Computed values

Compound & Symmetry & Case & Theory & Remark & Result \\
\hline
vacant Si site near the SiO$_{2}$/4H-SiC interface, SiO$_{2}$ on both polar faces & - & d = 0.7 Å into 4H-SiC, interface 1: SiO$_{2}$/Si-face 4H-SiC(0001) & HSE06 & one site in one model; one charge is only metastable; this method missed its lab check & ε(-3/-4) − E$_{VBM}$, 4H-SiC 3.45 eV \\
amorphous InGaZnO_x (In/Ga/Zn molar ratio 5/1/6) & - & O atom (bonded to 3 In and 1 Zn; 3.05 Å from the defect) at an O vacancy holding one H (charge -1; as H on metal; the missing O was bonded to 3 In and 1 Zn; nearest metals Zn at 1.7 Å, In at 1.9 Å, In at 2.7 Å, Zn at 3.1 Å and In at 3.2 Å) & HSE06 on r2SCAN geometries & such values missed their lab check; a learned potential made the glass; metals trap two of the electrons, and in HSE06 such forms are almost never as stable as charge +1; the sign means little, as η is near 1 & electric quadrupole coupling constant C_Q of the O-17 nucleus -1.57 MHz \\
short-circuited Rh(111)/Hf$_{0.5}$Zr$_{0.5}$O$_{2}$(111)/Rh(111) capacitor with the film in the ferroelectric Pca2_1 phase & - & 6 cation planes thick, ordered alloy, fcc Rh strained to fit the film, abrupt single-domain model, polarization counted from cubic fluorite, with 1/2 O removed for each outermost cation at its top interface, polarized toward the top interface & PBEsol on r2SCAN+rVV10 geometries & not checked against measurements & through-thickness electric field in the film (positive along P, negative against it) -0.7 MV/cm \\
cubic diamond (carbon) & - & Al–vacancy pair, charge 0, spin 1/2, about Cs symmetry, nucleus: C with 3 C at 1.50 to 1.52 Å and 1 Al at 2.02 Å, 3.0 Å from the atom with the most spin, mean of 2 alike & DD-PBE0 on HSE06 geometries & - & carbon-13 contact hyperfine coupling -14.3 MHz; axial component b of the carbon-13 hyperfine tensor (A∥ = a + 2b) -7.17 MHz; Voronoi spin population of the atom -0.060 electrons \\
monoclinic zirconium(IV) oxide & - & substitutional Si impurity at the Zr site adjacent to a substitutional F impurity at the O site, charge 0, spin 1/2, on the O site with 4 Zr at a mean 2.21 Å, about C1 symmetry, nucleus: O with 3 Zr at 2.08 to 2.18 Å, 2.67 Å from the atom with the most spin & r2SCAN on HSE06 geometries & this charge is never the stable one & eQV_zz/h at the ¹⁷O nucleus 0.80 MHz; Voronoi spin population of the atom 0.037 electrons \\
Si$_{2}$H$_{6}$* dissociation to 2 SiH$_{3}$* on Mo$_{3}$Si(110) (Si-terminated) with a preadsorbed PF$_{3}$ coverage of 3.7 nm⁻² & - & lateral cell area: 1.35 nm² & harmonic transition-state theory on optB88-vdW//rev-vdW-DF2 & the same calculation in rev-vdW-DF2 missed its lab check on clean surfaces' barriers; the layer rearranges into a higher form than its reference, and a lower one may exist; the saddle is mainly another motion than the bond's breaking & log₁₀ of the forward rate constant k$_{f}$ (s⁻¹) at 200 °C 10.7; log₁₀ of the forward rate constant k$_{f}$ (s⁻¹) at 300 °C 11.0; log₁₀ of the forward rate constant k$_{f}$ (s⁻¹) at 400 °C 11.2; log10(k$_{rev}$/s⁻¹) at 300 °C, per site at unit coverages 7.6; log10 of the unblocked reaction probability per gas-surface encounter at 300 °C (no blocking by the layer) -0.1 \\
trinickel aluminide & Pm-3m & chemical (antisite) disorder, Bragg–Williams order parameter 0.00, with 1 for perfect order and 0 for complete disorder, initialized ferromagnetically & PBEsol & - & atomic RMSD from ideal lattice sites 0.11 Å; greatest principal strain in any simulation cell with respect to the perfect crystal of equal volume, uncertain by ≤2 points 0.6 % \\
hafnium(IV) oxide & Pca2$_{1}$ & substitutional Ti impurity at the Hf site, +2 charge state, S = 1, near-C1 symmetry & PBEsol on HSE06 geometries & a lower, rearranged state exists; the electron may be partly the host's own & total spin population on the Hf atoms -0.04 electrons; total spin population on the O atoms 2.08 electrons; total spin population on the Ti atoms -0.04 electrons \\